Compound & Case & Theory & Remark & Result \\
\hline
clean Si(001)-2×1 & band of the Si-N stretch of NH2 bonded to Si (mixed with the motion of the slab's own bonds; one mode per cell) at the reacting site after the step NH3(g) → NH2* + H* (at the two atoms of one dimer (bare Si and bare Si)), 2.4 nm² cell & GGA-PBEsol & not checked against measurements; the product may have lower forms & infrared intensity per cell for polarization perpendicular to the surface 13 km/mol \\
dissociative electron ionisation of an isolated WOF4(AsH3) molecule into WF4(AsH3)⁺, atomic oxygen and 2 outgoing electrons & - & B2GP-PLYP-D3(BJ)//ωB97X-D3(BJ) & not checked against measurements & thermochemical threshold at 0 K 15.04 eV \\